| Compound | Symmetry | Case | Method | Result |
|---|---|---|---|---|
| monoclinic ThGeSe3 | P21/m | - | r2SCAN+D4 | formation energy -1.20 eV per atom |
| rhombohedral Be7PdNb | R-3m | neutral Nb vacancy defect, Nb-rich | r2SCAN+rVV10 | E_f 2.59 eV |
| Ca2Rh2Sn | P4/mbm | - | r2SCAN | shear modulus G 27 GPa; elastic modulus 74 GPa |
| CuBe2P2N5 | Cmc21 | - | r2SCAN | calculated E_g 3.35 eV |
| triclinic MoWCu2O8 | P1 | - | r2SCAN | max. atomic moment 0.67 Bohr magnetons; saturation magnetization 0.00 T; energy of the lowest non-ferromagnetic order relative to the ferromagnetic state -18 meV per magnetic atom |
| triclinic Sn2K3CsCl8 | P1 | - | r2SCAN+rVV10 | bulk elastic modulus 15 GPa |
| MgBAsO5 | P21/c | - | DD-RSH-CAM with spin-orbit coupling | calculated DD-RSH-CAM E_g(min. direct) − E_g(fundamental) 0.00 eV |
| hexagonal Nb4TiS9 | P63/mmc | - | LDA | net magnetic moment μ 0.00 μ_B/atom |
| triclinic AlGaAs2O8 | P-1 | - | r2SCAN+rVV10 | formation energy -1.97 eV per atom |
| trigonal Ir4Cu8Te7I8 | P3m1 | (0001) surface plane, slab: large | r2SCAN | DFT-r2SCAN adsorption energy of atomic hydrogen -0.10 eV; DFT-r2SCAN adsorption energy of atomic sulfur -0.73 eV; E_ads(H) − E_ads(S) (r2SCAN) 0.63 eV |
| orthorhombic Be5Rh6Ti | Cmmm | - | r2SCAN | formation energy -0.72 eV per atom |
| HgBeSiO4 | I-4 | - | r2SCAN | shear modulus G 51.5 GPa; elastic modulus 136 GPa |